Simulation summary

low-density amorphous InGaZnO$_4$ (5.53 g/cm³), In atom (with a share of the trapped electrons; neighbours O at 2.14, 2.16 and 2.18 Å; nearest metal Zn at 2.54 Å; 2.04 Å from the defect) at an O vacancy holding one H (charge -1; as H on metal; the missing O was bonded to 2 In, 1 Ga and 1 Zn; nearest metals Zn at 1.6 Å, In at 2.0 Å, In at 2.7 Å, Ga at 3.3 Å and Zn at 3.4 Å) / LAK on r²SCAN geometries (remark: such values missed their lab check, which had only other elements; a learned potential made the glass; metals trap two of the electrons, and in HSE06 such forms are almost never as stable as charge +1; includes a lasting rearrangement of the glass) / ¹¹⁵In NQCC (C_Q): -483 MHz / asymmetry parameter of the nuclear quadrupole interaction: 0.15